Calculated properties

r2SCAN gives tetragonal CsKTeCl₄I₂ (I4̄m2) a lowest photon energy hν with α ≥ 10 μm⁻¹ of 2.333 eV, a reflectance R at λ = 589 nm of 21.47 %, a refractive index at a wavelength of 589 nm of 2.727, a k (589 nm) of 0.006 and a refractive index at a wavelength of 193 nm of 1.376.

r²SCAN+D3(BJ) predicts that rhombohedral HfZrTiS₃Se₃ (R3) has a lowest photon energy hν with α ≥ 10 μm⁻¹ of 1.313 eV, a reflectance R at λ = 589 nm of 44.42 %, a refractive index at a wavelength of 589 nm of 3.357, a k (589 nm) of 2.275, a refractive index at a wavelength of 193 nm of 1.869 and a k (193 nm) of 1.903.

r2SCAN gives monoclinic Cu₂Ga₂TeS₃ (C2) a lowest photon energy hν with α ≥ 10 μm⁻¹ of 2.086 eV, a reflectance R at λ = 589 nm of 32.66 %, a refractive index at a wavelength of 589 nm of 3.589, a k (589 nm) of 0.507, a refractive index at a wavelength of 193 nm of 2.383 and a k (193 nm) of 2.037.

PBEsol gives triclinic Cs₂H₂SSe (P1̄) a lowest photon energy hν with α ≥ 10 μm⁻¹ of 3.672 eV, a reflectance R at λ = 589 nm of 10.53 %, a refractive index at a wavelength of 589 nm of 1.961, a k (589 nm) of 0.000, a refractive index at a wavelength of 193 nm of 2.164 and a k (193 nm) of 0.730.

SCAN gives monoclinic MgSn₂O₃ (C2/m) a lowest photon energy hν with α ≥ 10 μm⁻¹ of 2.618 eV, a reflectance R at λ = 589 nm of 20.20 %, a refractive index at a wavelength of 589 nm of 2.632, a k (589 nm) of 0.001, a refractive index at a wavelength of 193 nm of 1.637 and a k (193 nm) of 1.241.

HSE06 predicts that triclinic YCuW₂O₈ (P1̄) has a lowest photon energy hν with α ≥ 10 μm⁻¹ of 2.820 eV, a reflectance R at λ = 589 nm of 17.68 %, a refractive index at a wavelength of 589 nm of 2.451, a k (589 nm) of 0.000, a refractive index at a wavelength of 193 nm of 2.580 and a k (193 nm) of 1.371.

HSE06 predicts that orthorhombic Be₄SO₃ (Imma) has a lowest photon energy hν with α ≥ 10 μm⁻¹ of 7.733 eV, a reflectance R at λ = 589 nm of 9.003 %, a refractive index at a wavelength of 589 nm of 1.857, a k (589 nm) of 0.000, a refractive index at a wavelength of 193 nm of 2.150 and a k (193 nm) of 0.027.

ωB97X predicts that trigonal LaAgSeSO₈ (P3m1) has a lowest photon energy hν with α ≥ 10 μm⁻¹ of 10.67 eV, a reflectance R at λ = 589 nm of 4.241 %, a refractive index at a wavelength of 589 nm of 1.519, a k (589 nm) of 0.000, a refractive index at a wavelength of 193 nm of 1.583 and a k (193 nm) of 0.000.

TM predicts that sulfur replacing oxygen (S_O) (site 1 of 2) in tetragonal YGe₂TaO₈ (I4̄m2) (doped with 12.5% sulfur) has a lowest photon energy hν with α ≥ 10 μm⁻¹ of 2.964 eV, a reflectance R at λ = 589 nm of 17.48 %, a refractive index at a wavelength of 589 nm of 2.437, a k (589 nm) of 0.000, a refractive index at a wavelength of 193 nm of 2.247 and a k (193 nm) of 1.078.

r²SCAN0 predicts that CaAg2SiS4 (I222) has a lowest photon energy hν with α ≥ 10 μm⁻¹ of 4.391 eV, a reflectance R at λ = 589 nm of 16.25 %, a refractive index at a wavelength of 589 nm of 2.350, a k (589 nm) of 0.000, a refractive index at a wavelength of 193 nm of 2.776 and a k (193 nm) of 1.325.

EV93 predicts that monoclinic Na₂AlBS₄ (C2) has a lowest photon energy hν with α ≥ 10 μm⁻¹ of 4.735 eV, a reflectance R at λ = 589 nm of 14.72 %, a refractive index at a wavelength of 589 nm of 2.245, a k (589 nm) of 0.000, a refractive index at a wavelength of 193 nm of 2.354 and a k (193 nm) of 1.669.

MVS predicts that Cu2ZnGeSe4 (Fmm2) has a lowest photon energy hν with α ≥ 10 μm⁻¹ of 1.637 eV, a reflectance R at λ = 589 nm of 24.31 %, a refractive index at a wavelength of 589 nm of 2.738, a k (589 nm) of 0.705, a refractive index at a wavelength of 193 nm of 2.324 and a k (193 nm) of 1.696.

PBEsol predicts that Mg4ZnSTe4 (P1) has a lowest photon energy hν with α ≥ 10 μm⁻¹ of 3.093 eV, a reflectance R at λ = 589 nm of 23.93 %, a refractive index at a wavelength of 589 nm of 2.915, a k (589 nm) of 0.018, a refractive index at a wavelength of 193 nm of 1.622 and a k (193 nm) of 2.395.

SCAN gives β-TeO₃ a lowest photon energy hν with α ≥ 10 μm⁻¹ of 3.016 eV, a reflectance R at λ = 589 nm of 16.28 %, a refractive index at a wavelength of 589 nm of 2.353, a k (589 nm) of 0.018, a refractive index at a wavelength of 193 nm of 1.755 and a k (193 nm) of 0.575.

HSE06 predicts that orthorhombic BaO₂ (Pnma) has a lowest photon energy hν with α ≥ 10 μm⁻¹ of 5.148 eV, a reflectance R at λ = 589 nm of 8.007 %, a refractive index at a wavelength of 589 nm of 1.789, a k (589 nm) of 0.000, a refractive index at a wavelength of 193 nm of 1.889 and a k (193 nm) of 0.248. Experiment gives BaO2 (I4/mmm) a refractive index of 1.775 (at 589 nm, middle principal value).

r2SCAN gives monoclinic Ba₄Sn₃TeS₁₂ (Pm) a lowest photon energy hν with α ≥ 10 μm⁻¹ of 2.485 eV, a reflectance R at λ = 589 nm of 26.25 %, a refractive index at a wavelength of 589 nm of 3.070, a k (589 nm) of 0.294, a refractive index at a wavelength of 193 nm of 2.044 and a k (193 nm) of 2.101.

TASK predicts that tetragonal Ba₂SiGeN₄ (I4̄) has a lowest photon energy hν with α ≥ 10 μm⁻¹ of 4.273 eV, a reflectance R at λ = 589 nm of 14.89 %, a refractive index at a wavelength of 589 nm of 2.257, a k (589 nm) of 0.000, a refractive index at a wavelength of 193 nm of 2.611 and a k (193 nm) of 1.036.

r2SCAN predicts that chalcopyrite CdGeAs₂ has a lowest photon energy hν with α ≥ 10 μm⁻¹ of 1.501 eV, a reflectance R at λ = 589 nm of 41.60 %, a refractive index at a wavelength of 589 nm of 3.773, a k (589 nm) of 1.750, a refractive index at a wavelength of 193 nm of 1.354 and a k (193 nm) of 2.298. Experimentally, it has a refractive index of 3.58 (chalcopyrite).

PBEsol gives orthorhombic AgCu₂AsS₄ (Pmn2₁) a lowest photon energy hν with α ≥ 10 μm⁻¹ of 0.983 eV, a reflectance R at λ = 589 nm of 31.54 %, a refractive index at a wavelength of 589 nm of 3.268, a k (589 nm) of 0.936, a refractive index at a wavelength of 193 nm of 2.393 and a k (193 nm) of 1.537.

LDA gives monoclinic SnSiS₂Te₂ (P2₁) a lowest photon energy hν with α ≥ 10 μm⁻¹ of 1.387 eV, a reflectance R at λ = 589 nm of 33.70 %, a refractive index at a wavelength of 589 nm of 3.448, a k (589 nm) of 1.009, a refractive index at a wavelength of 193 nm of 1.750 and a k (193 nm) of 1.956.

PBEsol predicts that cubic Ca₆Si₂NF (Fm3̄m) has a lowest photon energy hν with α ≥ 10 μm⁻¹ of 0.944 eV, a reflectance R at λ = 589 nm of 39.81 %, a refractive index at a wavelength of 589 nm of 3.550, a k (589 nm) of 1.700, a refractive index at a wavelength of 193 nm of 0.758 and a k (193 nm) of 1.441.

PBEsol predicts that orthorhombic BaTaNO₂ (Imma) has a lowest photon energy hν with α ≥ 10 μm⁻¹ of 1.846 eV, a reflectance R at λ = 589 nm of 26.11 %, a refractive index at a wavelength of 589 nm of 2.955, a k (589 nm) of 0.596, a refractive index at a wavelength of 193 nm of 1.946 and a k (193 nm) of 0.930.

HSE06 gives macedonite (PbTiO₃) a lowest photon energy hν with α ≥ 10 μm⁻¹ of 4.718 eV, a reflectance R at λ = 589 nm of 15.45 %, a refractive index at a wavelength of 589 nm of 2.295, a k (589 nm) of 0.000, a refractive index at a wavelength of 193 nm of 2.740 and a k (193 nm) of 1.073. In experiments on it, the refractive index is 2.75 (tetragonal, at 589 nm).

r²SCAN+rVV10 predicts that triclinic Fe₂Si₇GeAs₃P₅ (P1) has a lowest photon energy hν with α ≥ 10 μm⁻¹ of 2.014 eV, a reflectance R at λ = 589 nm of 45.56 %, a refractive index at a wavelength of 589 nm of 5.064, a k (589 nm) of 0.659, a refractive index at a wavelength of 193 nm of 1.563 and a k (193 nm) of 3.123.